Computed values

| Formula | Symmetry | System | Functional | Remark | Result |
|---|---|---|---|---|---|
| the gas-phase reaction HfCl4 + H2S → HfCl3(SH) + HCl | - | - | ωB97M(2)//PBE0-D3(BJ) | not checked against measurements | reaction enthalpy at 298 K 65.0 kJ/mol |
| methylated amorphous SiO2 as a model for SiOCH, with 2.8 Si–CH3 nm⁻² and 1.4 OH nm⁻² | - | reaction Ru(tmm)(CO)3 → Ru(tmm)(CO)2* + CO (Ru(tmm)(CO)3 = tricarbonyl(trimethylenemethane)ruthenium) at a full inhibitor layer of HCOOH (bound by HCOOH + OH* → CHO2* + H2O; 1.4 per nm²), less one molecule per cell,, slab cell with a surface area of 1.45 nm² | rev-vdW-DF2//r2SCAN+rVV10 | not checked against measurements; one patch of a glass that a learned potential made; the slab may have a lower form | reaction energy from the separated reactants to the adsorbed products 1.05 eV; ΔE_r for non-interacting reactants going to non-interacting products 1.25 eV |
| AlRu | #221 | decohesion between adjacent (110) planes | r2SCAN | this method missed its lab check; r2SCAN probably overstates the clean faces' magnetism; leaves out plastic flow and lattice trapping | mode I critical stress intensity factor from the Griffith criterion, minimized over crack-front directions 1.23 MPa m^0.5; highest mode-I Griffith critical stress intensity K_G among all crack-front directions 1.27 MPa m^0.5 |
| InCl3 adsorbed on H-terminated Si(100)-(2×1) with one H per dimer atom | - | coverage 0.85 per nm², reacted: 1 of its Cl on 1 Si, its In on 1 Si, inserted into a surface bond, and in the surface 1 Si-Si bond opened | rev-vdW-DF2//r2SCAN+rVV10 | not checked against measurements; counts from the monomer, though the vapour can be largely dimers; other products may be lower | energy change on reactive adsorption of the gas-phase molecule (negative if exothermic) -0.91 eV |